Simulation summary

Within r2SCAN+U, Mg2FeF6 (P42/mnm) is found to have a compression modulus of 107 GPa.